Ge-I, Al–F defect pair (Al_Ge–F_i), most stable configuration of each charge state | HSE06 hybrid DFT (remark: a charge isn't stable at this strain) | (0/-2) transition level above the valence band maximum under +2% biaxial (001) in-plane strain, for the lowest-energy orientation 0.460 eV
zinc-blende AlAs, Mn on the Al site (Mn_Al), most stable configuration of each charge state | HSE06 hybrid DFT (remark: a charge isn't stable at this strain; not checked against measurements) | (+1/0) transition level above the valence band maximum under +2% biaxial (001) in-plane strain, for the lowest-energy orientation -0.136 eV | defect level E(+1/0) − E_v in the most stable orientation, uniaxially stressed along [110] to -1% strain -0.054 eV